isolated Cu atom adsorbed on Mo(110) covered by two pseudomorphic Ag overlayers by r²SCAN+rVV10 (remark: this method missed its lab check on metal adatoms; the added element's arrangement is assumed) → adsorption energy relative to the free atom (negative = bound) -3.014 eV
W monomer on W(100) by RPBE (remark: the same calculation in r2SCAN+rVV10 missed its lab check on metal adatoms; probably depends on the cell's size) → adsorption energy relative to the free atom (negative = bound) -7.257 eV